{"formula": "Gd₁₁Y₅O₂₄ (gadolinium yttrium oxide)", "sg": "C2, No. 5", "xc": "r2SCAN", "formation enthalpy [eV/atom]": -3.77}
{"formula": "Ag₃RhF₆ (silver rhodium fluoride)", "sg": "C2/m, No. 12", "xc": "r2SCAN", "formation enthalpy [eV/atom]": -1.46}
{"formula": "BaCa₂RhO₅ (barium calcium rhodium oxide)", "sg": "Immm, No. 71", "xc": "r2SCAN", "formation enthalpy [eV/atom]": -2.45}
{"formula": "NiV₂Se₄ (nickel vanadium selenide)", "sg": "C2/m, No. 12", "xc": "r2SCAN", "formation enthalpy [eV/atom]": -0.81}
{"formula": "Ag₂GeTe₃", "sg": "Cc, No. 9", "xc": "r2SCAN+rVV10", "formation enthalpy [eV/atom]": -0.05}
{"formula": "Tm2Ti2O7", "sg": "Fd-3m", "xc": "r2SCAN", "formation enthalpy [eV/atom]": -3.69}
{"formula": "CaNaAsO₄", "sg": "Pnma, No. 62", "xc": "r2SCAN", "formation enthalpy [eV/atom]": -2.30}
{"formula": "KLiZnO₂ (potassium lithium zinc oxide)", "sg": "C2/m, No. 12", "xc": "r2SCAN", "formation enthalpy [eV/atom]": -1.71}